DFT results

According to PBE, D022 VNi₃ has a theoretical density of 8.39 g/cm3, an E_hull (compound itself excluded from the hull) of -46 meV atom⁻¹, a cohesive energy (E_coh) of 5.16 eV per atom and a DOS at E_F of 0.63 per eV per atom.

In the lab, CsGeCl3 (hexagonal) shows a density of 3.15 g/cm³ (298 K). At the r2SCAN+rVV10 level, rhombohedral CsGeCl3 (R3m) shows a theoretical density of 3.37 g/cm3 and a cohesive energy (E_coh) of 3.35 eV per atom.

When YAs (Fm-3m) is measured, the cohesive energy is 5.405 eV per atom (heats of formation). When YAs (cubic, Fm-3m) is measured, the density is 5.59 g/cm³. According to PBE, yttrium arsenide (P6₃/mmc, #194) (no spin) has a theoretical density of 5.31 g/cm3, a cohesive energy (E_coh) of 5.00 eV per atom and a DOS at E_F of 0.11 per eV per atom.

According to PBE, Cs₄EuMgTe₄ (I222, #23) has a theoretical density of 4.06 g/cm3, an E_hull (compound itself excluded from the hull) of -22 meV atom⁻¹ and a cohesive energy (E_coh) of 2.76 eV per atom.